First-principles data

Task: estimate the r2SCAN meta-GGA result for a Ga atom (bonded to 4 O; to 5 O without the defect; 2.16 Å from the defect) at an O vacancy (charge 0; the missing O was bonded to 1 Ga and 3 Zn; nearest metals Zn at 1.6 Å, Zn at 1.6 Å, Zn at 1.9 Å, Ga at 2.2 Å and Ga at 3.2 Å) in amorphous ternary oxide containing gallium and zinc in a mole ratio of 1 to 1 (remark: not checked against measurements; a learned potential made the glass; with the core hole its sign may differ).
Answer: initial-state contribution to the Ga 1s binding energy shift from the average over Ga atoms in the defect-free film 0.12 eV and initial-state Ga 1s core-level shift (CLS) from the same atom's binding energy in the pristine structure 0.39 eV